Computed values

- C7H4I2Se in P21/m: r2SCAN+D3(BJ) Voigt–Reuss–Hill shear modulus 4.99 GPa, Young's modulus (Voigt–Reuss–Hill average) 13.09 GPa, isotropic Poisson ratio (VRH) 0.312
- AuPd5 in C2/m, under 16 GPa pressure: DFT (PBEsol) mean density of states in a window of roughly ±0.2 eV centred on EF 1.649 states/eV per atom
- Pb2RuTaO6 in P4/mmm, +1% biaxial strain in the (110) plane: DFT (PBEsol) mean density of states in a window of roughly ±0.2 eV centred on EF 0.297 states/eV per atom, spin polarization around the Fermi energy -40.80 %, largest on-site spin moment 0.562 μ_B, strain-induced change in total energy 1.972 meV atom⁻¹, direction-averaged in-plane stress σip (positive for tension) 2.726 GPa
- rock-salt VC in Fm-3m: DFT (r2SCAN) formation energy -0.59 eV atom⁻¹; vs observed: formation enthalpy = -102.6 kJ/mol (NaCl type)
- TaTiCo6 in Pmm2, -2% (001) biaxial strain: PET-OMat-S (machine-learned potential) strain-induced change in total energy 10.37 meV atom⁻¹, direction-averaged in-plane stress σip (positive for tension) -7.232 GPa
- Sr2ZrHfO6 in C2/m: DFT (r2SCAN) mean atomic volume 13.8 Å³/atom
- MgCd2Zn3Te6 in Pmm2: SCAN+rVV10 electron effective mass m* 0.10 m_0
- ordered PbSn0.5Si0.5P2 in I-4: DFT (PBEsol) theoretical Eg (direct) 0.554 eV
- IrNi6Cu5 in Immm: DFT (PBEsol) mean atomic volume 11.1 Å³/atom
- NbW3S4Se4 in Imm2: rVV10 mean density of states in a window of roughly ±0.4 eV centred on EF 0.341 states/eV per atom
- LaCeNi2Bi2 in P-4m2: v2-sregTM mean density of states in a window of roughly ±0.2 eV centred on EF 0.489 states/eV per atom, spin polarization around the Fermi energy 66.96 %, largest on-site spin moment 0.816 μ_B
- ZrPt4Au4 in I4/mmm: EAM (force field) mean atomic volume 17.0 Å³/atom